Relaxed structures from a DFT study of an ordered monolayer of the amine C12H27N (R-NH2 → RNH2*, R = dodecyl) on bare Au(111)

They can include metastable forms, forms that only their symmetry keeps from distorting, and reference structures, such as a clean host or a free molecule. Many lattices were held, and may come from another functional. Learned potentials proposed many of the starting structures, and made any amorphous part.

A slab (20 Au, 24 C, 54 H and 2 N atoms), relaxed in rev-vdW-DF2 with the first 10 atoms held:
100
Lattice="-1.4497 7.5328 0 -4.3491 -2.5109 0 0 0 42" pbc="T T F"
Au -4.349 -0.837 1
Au -1.45 -0.837 1
Au -2.899 1.674 1
Au -4.349 4.185 1
Au -1.45 4.185 1
Au -2.899 -1.674 3.367
Au -4.349 0.837 3.367
Au -1.45 0.837 3.367
Au -2.899 3.348 3.367
Au -1.45 5.859 3.367
Au -2.846 -0.026 5.722
Au -5.748 5.008 5.727
Au -4.297 2.489 5.768
Au -1.384 2.508 5.772
Au -2.825 4.997 5.763
Au -2.802 1.617 8.14
Au -4.278 4.178 8.148
Au -4.248 -0.884 8.199
Au -1.369 4.163 8.216
Au -2.827 6.689 8.162
H -1.004 -0.527 10.573
N -1.236 4.123 10.575
H -4.65 1.22 10.73
H -2.261 2.314 10.856
H -1.251 5.099 10.917
H -3.249 3.778 10.996
C -2.271 3.341 11.272
N -2.27 6.951 11.59
H -0.434 0.337 11.84
H -2.897 -0.139 12.006
H -3.867 5.689 12.081
C -2.073 -0.821 12.322
C -2.091 3.332 12.787
H -1.186 2.748 13.047
H -1.892 4.366 13.121
H -3.487 1.735 13.26
H -4.202 3.351 13.251
C -3.297 2.786 13.55
C -1.861 -0.692 13.828
H -1.603 0.356 14.073
H -2.428 6.237 14.112
H -3.953 -0.531 14.381
H -4.768 5.352 14.416
C -3.065 -1.132 14.662
C -3.102 2.88 15.062
H -2.855 3.925 15.329
H -2.215 2.283 15.353
H -4.557 1.38 15.641
H -5.19 3.029 15.604
C -4.303 2.428 15.887
C -2.83 -1.004 16.168
H -2.578 0.044 16.414
H -3.387 5.933 16.446
H -0.561 1.653 16.749
H -5.719 5.029 16.777
C -4.017 -1.454 17.02
C -4.062 2.56 17.39
H -3.796 3.608 17.626
H -3.175 1.957 17.67
H -1.171 3.597 18.018
H -1.787 5.252 17.975
C -0.901 4.645 18.249
C -3.763 -1.325 18.523
H -3.496 -0.278 18.761
H -4.324 5.604 18.795
H -1.486 1.362 19.122
H -0.866 -0.291 19.159
C -0.597 0.757 19.39
C -4.987 2.276 19.748
H -4.1 1.668 20.02
H -4.712 3.323 19.975
H -2.706 4.978 20.348
H -2.095 3.322 20.394
C -1.82 4.37 20.62
C -0.326 0.897 20.889
H -4.395 -0.567 21.114
H -5.24 5.308 21.157
H -2.392 1.095 21.498
H -1.784 -0.562 21.552
C -1.506 0.487 21.77
C -1.547 4.514 22.117
H -1.274 5.563 22.342
H -5.008 1.397 22.385
H -3.611 4.705 22.728
H -3 3.05 22.76
C -2.726 4.095 22.994
C -1.229 0.642 23.266
H -0.351 0.025 23.543
H -0.938 1.688 23.478
H -2.712 -0.784 23.928
H -3.287 0.883 23.882
C -2.415 0.257 24.15
C -2.439 4.233 24.488
H -1.571 3.619 24.783
H -2.207 5.277 24.753
H -3.298 3.914 25.1
C -2.123 0.403 25.643
H -1.254 -0.207 25.94
H -1.896 1.45 25.902
H -2.98 0.084 26.257

A slab (20 Au, 24 C, 54 H and 2 N atoms), relaxed in rev-vdW-DF2 with the first 10 atoms held:
100
Lattice="-1.4497 7.5328 0 -4.3491 -2.5109 0 0 0 42" pbc="T T F"
Au -4.349 -0.837 1
Au -1.45 -0.837 1
Au -2.899 1.674 1
Au -4.349 4.185 1
Au -1.45 4.185 1
Au -2.899 -1.674 3.367
Au -4.349 0.837 3.367
Au -1.45 0.837 3.367
Au -2.899 3.348 3.367
Au -1.45 5.859 3.367
Au -2.836 -0.01 5.724
Au -5.728 5.02 5.711
Au -4.303 2.477 5.783
Au -1.393 2.515 5.775
Au -2.817 4.998 5.758
Au -4.249 4.18 8.128
Au -2.781 6.712 8.113
Au -4.239 -0.85 8.155
Au -2.788 1.649 8.182
Au -1.336 4.182 8.299
H -3.811 6.027 10.209
N -1.578 4.067 10.732
H -1.396 3.08 10.943
H -2.583 4.249 10.872
H -3.654 -1.556 11.187
N -2.627 -1.51 11.209
H -2.523 0.646 11.233
H -5.261 3.481 11.195
H -4.085 2.203 11.509
C -5.154 2.462 11.605
C -2.204 -0.244 11.823
H -1.098 -0.227 11.829
C -1.263 4.938 13.069
H -2.366 5.01 13.074
C -2.724 -0.151 13.248
H -3.832 -0.114 13.227
H -2.464 1.985 13.514
H -1.011 3.957 13.514
H -5.264 4.524 13.458
H -2.461 -1.083 13.781
C -5.033 3.552 13.933
C -2.189 1.044 14.029
H -1.084 1.009 14.038
H -3.929 3.49 13.951
H -2.326 6.091 15.342
C -1.22 6.057 15.368
H -3.81 1.105 15.455
C -2.704 1.068 15.466
H -3.868 -1.87 15.742
H -2.422 3.185 15.814
H -5.311 2.588 15.857
H -2.442 0.112 15.958
C -5.055 4.704 16.227
C -2.167 2.225 16.303
H -1.061 2.18 16.324
H -3.949 4.676 16.259
H -0.908 -0.292 17.625
C -2.703 2.217 17.732
H -3.809 2.254 17.705
C -5.601 4.696 17.657
H -3.888 -0.722 18.035
H -5.344 3.736 18.143
H -2.43 4.328 18.111
H -2.447 1.254 18.213
C -3.636 -1.684 18.52
H -1.076 3.322 18.634
C -2.182 3.364 18.595
H -3.98 5.812 18.559
C -4.191 -1.694 19.946
H -0.947 0.858 19.907
C -2.741 3.346 20.016
H -3.846 3.386 19.972
H -3.916 0.416 20.334
H -5.394 4.874 20.428
H -2.471 5.454 20.413
H -2.496 2.379 20.493
C -3.673 -0.549 20.817
H -2.569 -0.593 20.864
H -1.124 4.444 20.943
C -2.228 4.487 20.893
C -4.241 -0.562 22.237
H -0.997 1.988 22.187
H -3.907 4.501 22.253
C -2.803 4.463 22.309
H -3.981 1.545 22.619
H -3.998 -1.526 22.722
H -2.545 6.567 22.708
H -2.562 3.495 22.787
C -3.738 0.586 23.112
H -2.635 0.548 23.17
C -2.304 5.604 23.196
H -1.202 5.565 23.26
C -4.326 0.57 24.522
H -1.078 3.099 24.491
H -4.003 5.582 24.562
C -2.902 5.574 24.602
H -4.028 -0.339 25.068
H -3.993 1.439 25.113
H -2.601 4.663 25.143
H -2.581 6.44 25.201

A slab (20 Au, 24 C, 54 H and 2 N atoms), relaxed in rev-vdW-DF2 with the first 10 atoms held:
100
Lattice="-1.4497 7.5328 0 -4.3491 -2.5109 0 0 0 42" pbc="T T F"
Au -4.349 -0.837 1
Au -1.45 -0.837 1
Au -2.899 1.674 1
Au -4.349 4.185 1
Au -1.45 4.185 1
Au -2.899 -1.674 3.367
Au -4.349 0.837 3.367
Au -1.45 0.837 3.367
Au -2.899 3.348 3.367
Au -1.45 5.859 3.367
Au -4.296 2.498 5.728
Au -2.843 4.998 5.724
Au -2.847 -0.02 5.766
Au -1.377 2.49 5.765
Au -5.732 5.022 5.772
Au -2.811 6.643 8.14
Au -4.283 -0.875 8.207
Au -2.829 1.663 8.154
Au -4.24 4.139 8.196
Au -1.364 4.189 8.173
N -4.12 -0.751 10.558
H -3.109 -0.624 10.678
H -2.512 3.486 10.652
H -4.617 0.105 10.854
H -5.704 4.71 10.909
H -1.371 0.636 11.24
C -0.272 0.631 11.356
N -2.219 3.462 11.64
H -2.134 4.444 11.927
H -3.259 1.718 12.164
H -4.263 3.17 12.283
C -3.236 2.784 12.461
C -4.247 -1.774 12.832
H -4.614 5.555 12.955
H -4.41 -0.729 13.155
H -2.014 6.289 13.428
H -1.788 0.024 13.586
C -0.711 -0.188 13.734
C -2.907 2.897 13.947
H -1.859 2.585 14.108
H -2.955 3.964 14.245
H -3.76 1.009 14.574
H -4.884 2.368 14.671
C -3.831 2.08 14.851
C -0.366 -0.028 15.213
H -5.105 4.725 15.38
H -0.45 1.044 15.486
H -2.62 5.61 15.882
H -2.317 -0.581 15.964
C -2.707 6.684 16.142
C -3.507 2.237 16.338
H -2.45 1.958 16.515
H -3.585 3.307 16.617
H -4.322 0.34 16.99
H -1.117 4.194 17.076
C -4.409 1.412 17.258
C -2.378 6.873 17.621
H -1.32 6.602 17.802
H -1.011 0.416 17.876
H -3.199 4.989 18.294
H -2.887 -1.194 18.367
C -3.28 6.064 18.55
C -4.085 1.59 18.742
H -3.028 1.317 18.924
H -4.168 2.663 19.007
H -0.549 2.209 19.411
H -1.695 3.551 19.484
C -0.637 3.284 19.668
C -2.953 6.257 20.029
H -1.896 5.984 20.212
H -1.585 -0.2 20.283
H -3.771 4.374 20.712
H -3.463 -1.812 20.775
C -3.855 5.45 20.961
C -4.665 0.962 21.151
H -3.607 0.692 21.336
H -4.748 2.037 21.408
H -1.125 1.585 21.828
H -2.275 2.923 21.892
C -1.216 2.66 22.081
C -3.53 5.655 22.439
H -2.473 5.384 22.624
H -2.16 -0.799 22.682
H -4.339 3.782 23.149
H -5.485 5.123 23.19
C -4.429 4.86 23.384
C -0.901 2.854 23.564
H -4.187 0.097 23.749
H -1.012 3.925 23.828
H -1.653 0.943 24.232
H -2.846 2.243 24.276
C -1.785 2.013 24.485
C -4.097 5.096 24.856
H -2.751 -1.37 25.119
H -3.057 4.804 25.078
H -4.758 4.52 25.524
C -1.495 2.225 25.97
H -0.451 1.97 26.212
H -1.656 3.277 26.26
H -2.147 1.602 26.603

A slab (12 Au, 12 C, 27 H and 1 N atoms), relaxed in rev-vdW-DF2 with the first 6 atoms held:
52
Lattice="0 5.0219 0 -4.3491 -2.5109 0 0 0 42" pbc="T T F"
Au -1.45 -0.837 1
Au -2.899 1.674 1
Au 0 1.674 1
Au -2.899 -1.674 3.367
Au -1.45 0.837 3.367
Au 0 3.348 3.367
Au -4.348 -2.487 5.752
Au -2.911 0.004 5.757
Au -1.44 2.512 5.753
Au -1.444 -0.812 8.134
Au -2.897 1.701 8.153
Au -0.002 1.726 8.19
H -0.138 0.335 10.595
H -2.294 -1.1 10.748
N -0.017 1.351 10.671
H -0.869 1.756 11.071
C -3.146 -0.793 11.39
H -3.102 0.312 11.434
H -3.073 2.52 12.709
C -2.995 -1.398 12.786
H -0.831 3.7 12.771
H -3.836 -1.078 13.431
C -1.665 3.994 13.441
H -1.596 0.074 13.536
H -1.521 2.248 14.711
H -3.647 0.941 14.793
C -1.461 3.349 14.812
H -2.296 3.635 15.481
C -0.133 3.723 15.469
H -0.079 4.824 15.585
H -4.323 -0.553 16.712
C -4.27 0.547 16.829
H -2.108 0.657 16.815
C -2.945 0.922 17.49
H -0.757 3.327 17.503
H -2.895 2.022 17.611
H -2.78 -0.846 18.73
C -2.732 0.255 18.849
H -0.571 0.365 18.839
H -3.57 0.519 19.521
C -1.41 0.636 19.511
H -1.361 1.737 19.619
H -1.242 3.907 20.777
C -1.194 -0.013 20.878
H -3.385 2.604 20.859
C -4.218 -2.133 21.529
H -4.17 -1.032 21.615
H -2.026 0.264 21.551
H -4.038 1.158 22.847
C -4.012 2.259 22.904
H -3.046 2.549 23.344
H -0.456 0.059 23.604

A slab (12 Au, 12 C, 27 H and 1 N atoms), relaxed in rev-vdW-DF2 with the first 6 atoms held:
52
Lattice="0 5.0219 0 -4.3491 -2.5109 0 0 0 42" pbc="T T F"
Au -1.45 -0.837 1
Au -2.899 1.674 1
Au 0 1.674 1
Au -2.899 -1.674 3.367
Au -1.45 0.837 3.367
Au 0 3.348 3.367
Au -2.901 0.004 5.747
Au -1.455 2.513 5.748
Au -0.002 0.002 5.751
Au -1.454 4.176 8.14
Au -2.897 1.674 8.173
Au -0.003 1.677 8.159
H -1.894 0.099 10.486
H -3.768 1.999 10.825
H -1.714 3.542 11.004
N -1.544 -0.498 11.244
C -0.157 4.791 11.619
H -0.05 0.861 11.76
H -4.182 0.458 12.729
H -2.007 1.679 12.777
C -4.162 1.55 12.913
C -2.806 1.932 13.498
H -2.76 3.029 13.643
H -0.609 4.269 13.65
H -2.562 0.127 14.661
C -2.533 1.222 14.824
H -0.371 1.375 14.785
H -3.359 1.441 15.529
C -1.206 1.6 15.477
H -1.175 2.696 15.638
H -1.008 -0.209 16.647
H -3.163 -1.49 16.804
C -0.974 0.887 16.808
C -4.005 -1.253 17.483
H -1.814 1.112 17.494
H -3.968 -0.156 17.634
H -3.832 1.97 18.675
C -3.792 -1.954 18.824
H -1.631 3.181 18.83
H -0.286 0.797 19.501
C -2.474 3.438 19.501
H -2.428 -0.484 19.631
H -2.324 1.661 20.73
C -2.271 2.761 20.856
H -0.112 2.848 20.862
H -3.109 3.027 21.529
C -0.95 3.128 21.528
H -0.893 4.227 21.637
H -0.81 1.368 22.811
C -0.769 2.468 22.894
H -4.152 0.223 23.351
H -1.567 2.775 23.59

A slab (12 Au, 12 C, 27 H and 1 N atoms), relaxed in rev-vdW-DF2 with the first 6 atoms held:
52
Lattice="0 5.0219 0 -4.3491 -2.5109 0 0 0 42" pbc="T T F"
Au -1.45 -0.837 1
Au -2.899 1.674 1
Au 0 1.674 1
Au -2.899 -1.674 3.367
Au -1.45 0.837 3.367
Au 0 3.348 3.367
Au -4.341 -2.498 5.753
Au -2.899 -0.007 5.755
Au -1.428 2.503 5.758
Au -2.882 1.67 8.148
Au -4.279 -0.845 8.194
Au -1.417 4.187 8.153
H -1.485 1.626 10.417
N -0.493 1.793 10.627
H -0.383 2.783 10.867
H -4.198 2.408 11.201
H -2.234 -1.145 11.42
C -4.326 -1.613 11.662
C -2.993 -1.138 12.223
H -3.092 -0.083 12.547
H -0.695 0.783 12.499
H -2.477 1.973 13.098
C -2.57 3.029 13.42
H -0.431 3.38 13.386
C -1.273 3.461 14.097
H -3.383 3.042 14.17
H -1.339 -0.488 14.364
H -0.935 1.576 15.111
H -3.163 0.382 15.339
C -0.965 2.655 15.36
C -4.006 0.541 16.039
H -1.8 2.773 16.077
H -4.019 1.628 16.25
H -3.75 -1.307 17.139
C -3.744 -0.218 17.34
H -1.587 -0.041 17.33
C -2.431 0.164 18.018
H -0.234 2.471 18.04
H -2.415 1.258 18.193
H -2.221 3.367 19.172
C -2.2 -0.561 19.343
H -0.04 4.603 19.358
H -3.045 -0.349 20.025
C -0.889 -0.183 20.029
H -0.857 0.915 20.175
H -0.713 3.05 21.228
H -2.854 1.778 21.417
C -0.682 4.146 21.375
H -1.53 -0.637 22.041
C -3.72 2.025 22.054
H -3.684 -1.912 22.25
H -3.587 1.507 23.016

A slab (28 Au, 24 C, 54 H and 2 N atoms), relaxed in rev-vdW-DF2 with the first 14 atoms held:
108
Lattice="-2.8994 10.0437 0 -4.3491 -2.5109 0 0 0 42" pbc="T T F"
Au -4.349 -0.837 1
Au -1.45 -0.837 1
Au -2.899 1.674 1
Au -4.349 4.185 1
Au -1.45 4.185 1
Au -5.799 6.696 1
Au -2.899 6.696 1
Au -2.899 -1.674 3.367
Au -4.349 0.837 3.367
Au -1.45 0.837 3.367
Au -5.799 3.348 3.367
Au -2.899 3.348 3.367
Au -4.349 5.859 3.367
Au -2.899 8.37 3.367
Au -4.345 -2.499 5.718
Au -2.901 0.02 5.744
Au -4.333 7.528 5.749
Au -4.331 2.508 5.763
Au -1.463 2.515 5.767
Au -5.801 5.023 5.763
Au -2.891 5.048 5.755
Au -4.339 -0.83 8.144
Au -1.446 -0.8 8.126
Au -2.944 1.715 8.218
Au -4.35 4.218 8.158
Au -1.46 4.207 8.172
Au -5.817 6.748 8.152
Au -2.94 6.734 8.197
H -1.444 1.351 10.48
H -5.821 4.259 10.466
N -2.461 1.317 10.616
N -2.49 6.752 10.601
H -2.726 0.339 10.774
H -2.749 5.813 10.922
H -5.052 7.74 11.029
H -2.818 8.773 10.999
H -5.016 2.015 11.191
H -2.848 3.25 11.288
C -2.948 7.804 11.516
C -2.926 2.215 11.674
C -4.403 7.612 11.918
C -4.363 1.921 12.081
H -4.548 6.566 12.259
H -4.437 0.867 12.414
H -2.323 7.832 12.433
H -2.279 2.154 12.574
H -4.052 -1.498 12.742
H -1.769 -0.433 12.714
H -4.76 3.899 12.86
H -2.613 5.175 12.963
C -4.803 8.563 13.047
C -4.813 2.849 13.211
C -3.327 -1.673 13.563
C -1.859 5.087 13.768
H -6.367 7.314 13.865
H -4.101 8.43 13.893
H -4.084 2.779 14.042
H -1.918 4.039 14.119
H -3.532 0.295 14.45
H -1.455 1.681 14.518
H -4.376 5.975 14.628
H -2.113 7.077 14.581
C -3.654 -0.765 14.749
C -2.231 6.027 14.914
C -0.705 1.539 15.32
C -3.647 5.827 15.449
H -2.907 -0.934 15.549
H -0.818 0.487 15.648
H -5.855 3.388 15.742
H -3.774 4.778 15.78
H -5.25 1.012 16.159
H -3.175 2.423 16.229
H -6.134 6.752 16.347
H -3.851 7.818 16.272
C -1.028 2.473 16.486
C -3.985 6.769 16.604
C -2.436 2.283 17.044
C -5.396 6.589 17.158
H -4.637 -0.192 17.294
H -2.562 1.235 17.38
H -3.252 6.622 17.421
H -5.533 5.54 17.482
H -4.915 3.179 17.938
H -2.642 4.276 17.857
H -2.672 -1.467 17.993
H -0.607 -0.051 18.09
C -2.768 3.23 18.196
C -5.705 7.528 18.324
C -4.177 3.047 18.755
C -7.109 7.352 18.898
H -2.032 3.09 19.011
H -4.304 2.004 19.105
H -4.959 7.372 19.127
H -2.881 8.823 19.256
H -4.37 5.048 19.545
H -2.325 6.489 19.642
H -4.412 -0.685 19.675
H -2.348 0.697 19.832
C -4.507 4.009 19.896
C -4.527 -1.723 20.039
C -5.924 3.833 20.438
C -1.578 0.593 20.615
H -3.777 3.866 20.713
H -3.775 -1.847 20.84
H -1.723 5.331 20.845
H -1.688 -0.413 21.051
H -6.145 4.554 21.241
H -1.801 1.327 21.405

A slab (28 Au, 24 C, 54 H and 2 N atoms), relaxed in rev-vdW-DF2 with the first 14 atoms held:
108
Lattice="-2.8994 10.0437 0 -4.3491 -2.5109 0 0 0 42" pbc="T T F"
Au -4.349 -0.837 1
Au -1.45 -0.837 1
Au -2.899 1.674 1
Au -4.349 4.185 1
Au -1.45 4.185 1
Au -5.799 6.696 1
Au -2.899 6.696 1
Au -2.899 -1.674 3.367
Au -4.349 0.837 3.367
Au -1.45 0.837 3.367
Au -5.799 3.348 3.367
Au -2.899 3.348 3.367
Au -4.349 5.859 3.367
Au -2.899 8.37 3.367
Au -4.338 -2.501 5.734
Au -2.889 0.003 5.727
Au -4.346 2.522 5.728
Au -1.447 2.52 5.735
Au -5.803 5.025 5.787
Au -2.89 5.049 5.77
Au -4.315 7.52 5.781
Au -2.899 1.705 8.15
Au -4.328 4.18 8.147
Au -4.33 -0.805 8.151
Au -1.46 -0.786 8.152
Au -1.424 4.19 8.165
Au -5.822 6.741 8.169
Au -2.94 6.73 8.26
H -1.897 0.829 10.44
H -5.862 4.044 10.547
N -2.539 6.562 10.594
H -4.742 -1.117 10.749
H -2.828 5.614 10.863
H -1.887 3.259 11.091
H -5.142 7.428 11.142
H -2.945 8.568 11.09
N -1.296 1.183 11.198
H -3.971 2.012 11.379
C -3.024 7.574 11.562
C -1.882 2.387 11.789
C -4.456 7.313 12.005
C -3.305 2.108 12.261
H -4.545 6.259 12.344
H -2.369 7.577 12.454
H -1.256 2.676 12.653
H -3.874 4.156 12.72
H -1.907 -0.751 12.774
H -3.314 1.123 12.764
H -4.107 -2.018 12.948
H -1.611 5.314 13.018
C -4.856 8.254 13.147
C -3.831 3.169 13.226
C -6.236 7.972 13.739
C -5.199 2.843 13.821
H -4.097 8.183 13.95
H -3.104 3.29 14.052
H -6.267 6.933 14.125
H -5.168 1.824 14.254
H -3.619 -0.069 14.512
H -5.639 4.856 14.496
H -1.497 1.266 14.623
H -3.425 6.038 14.68
C -3.701 -1.113 14.873
C -5.64 3.826 14.904
C -0.753 1.176 15.439
C -2.668 6.026 15.488
H -2.957 -1.199 15.689
H -4.89 3.829 15.718
H -0.842 0.134 15.806
H -2.67 4.993 15.887
H -1.005 3.183 16.214
H -3.088 8.028 16.191
H -3.259 2.066 16.313
H -5.224 6.703 16.394
C -1.11 2.14 16.57
C -3.088 6.995 16.593
C -2.518 1.937 17.127
C -4.459 6.689 17.194
H -4.723 -0.48 17.389
H -2.325 6.988 17.395
H -2.63 0.888 17.466
H -4.461 5.657 17.594
H -2.739 3.928 17.947
H -4.856 8.696 17.893
H -5.006 2.84 18.038
H -6.997 7.373 18.132
C -2.855 2.879 18.282
C -4.858 7.665 18.3
C -4.262 2.68 18.844
C -6.222 7.373 18.923
H -2.115 2.741 19.093
H -4.086 7.657 19.093
H -4.385 1.626 19.159
H -6.222 6.349 19.345
H -3.721 -0.654 19.591
H -4.442 4.652 19.714
H -2.4 6.091 19.774
H -1.519 0.526 19.892
C -3.712 -1.675 20.017
C -4.583 3.599 20.023
C -5.998 3.405 20.562
C -0.719 0.533 20.651
H -2.93 -1.668 20.798
H -3.849 3.421 20.83
H -1.794 4.888 20.93
H -3.615 9.585 21.133
H -0.987 1.277 21.417
H -6.217 4.094 21.394

A slab (28 Au, 24 C, 54 H and 2 N atoms), relaxed in rev-vdW-DF2 with the first 14 atoms held:
108
Lattice="-7.2484 2.5109 0 -5.7987 -5.0219 0 0 0 42" pbc="T T F"
Au -8.698 -3.348 1
Au -5.799 -3.348 1
Au -10.148 -0.837 1
Au -7.248 -0.837 1
Au -4.349 -0.837 1
Au -1.45 -0.837 1
Au -5.799 1.674 1
Au -7.248 -4.185 3.367
Au -11.598 -1.674 3.367
Au -8.698 -1.674 3.367
Au -5.799 -1.674 3.367
Au -2.899 -1.674 3.367
Au -7.248 0.837 3.367
Au -4.349 0.837 3.367
Au -10.136 -2.539 5.732
Au -8.679 -0.017 5.716
Au -5.787 -0.025 5.735
Au -2.88 -0.028 5.743
Au -7.23 -2.544 5.79
Au -4.353 -2.533 5.768
Au -7.234 2.498 5.784
Au -10.102 -0.879 8.105
Au -8.698 -3.386 8.193
Au -5.781 -3.374 8.215
Au -4.313 -0.855 8.186
Au -1.451 -0.885 8.204
Au -7.234 -0.833 8.178
Au -5.768 1.612 8.183
N -5.629 -3.489 10.524
H -5.794 -4.486 10.705
H -9.286 -1.102 10.655
H -4.627 -3.317 10.754
H -6.702 -1.702 10.786
H -10.22 -2.358 11.118
H -7.535 -3.169 11.317
C -6.556 -2.66 11.32
N -10.024 -1.37 11.319
H -4.262 -1.312 12.172
H -7.897 0.066 12.165
H -2.124 -1.537 12.508
H -5.66 -0.284 12.503
C -6.061 -2.392 12.746
C -9.58 -1.171 12.705
C -8.768 0.112 12.849
C -5.123 -1.186 12.856
H -5.559 -3.297 13.136
H -8.976 -2.02 13.081
H -6.93 -2.221 13.406
H -10.472 -1.115 13.36
H -2.958 0.322 13.802
H -6.607 1.596 13.799
H -0.835 -0.031 14.203
H -4.445 1.193 14.185
C -4.638 -0.958 14.288
C -8.293 0.329 14.286
C -3.83 0.324 14.485
C -7.475 1.603 14.489
H -4.038 -1.827 14.617
H -7.693 -0.542 14.61
H -5.515 -0.933 14.965
H -9.169 0.353 14.961
H -7.513 -3.181 15.467
H -11.134 -1.926 15.471
H -5.381 -3.603 15.901
H -9.012 -2.354 15.898
C -3.354 0.509 15.928
C -6.983 1.77 15.927
C -8.375 -3.219 16.162
C -11.997 -1.961 16.163
H -2.729 -0.356 16.221
H -6.356 0.902 16.203
H -4.23 0.484 16.603
H -7.851 1.742 16.614
H -6.252 -1.709 17.09
H -9.868 -0.463 17.144
H -7.754 -0.894 17.523
C -7.867 -3.052 17.596
H -4.123 -2.159 17.578
C -11.499 -1.808 17.6
C -7.102 -1.744 17.8
C -10.729 -0.51 17.839
H -7.217 -3.907 17.858
H -10.857 -2.67 17.861
H -5.111 -4.365 18.294
H -8.72 -3.097 18.301
H -4.969 -0.207 18.653
H -8.607 1.003 18.806
H -6.467 0.623 19.066
C -6.575 -1.53 19.219
H -2.868 -0.7 19.232
C -10.228 -0.35 19.275
C -5.812 -0.213 19.37
H -5.918 -2.373 19.501
C -2.219 -1.554 19.502
H -9.578 -1.207 19.534
H -7.418 -1.553 19.936
H -3.837 -2.913 19.973
H -0.107 0.031 20.483
C -5.283 0.036 20.781
H -4.697 0.97 20.836
H -7.451 -4.214 20.902
C -1.719 -1.37 20.935
H -4.632 -0.788 21.113
C -0.991 -0.042 21.14
H -8.301 0.3 21.199
H -6.105 0.118 21.509
H -2.573 -1.435 21.632
H -0.646 0.081 22.178
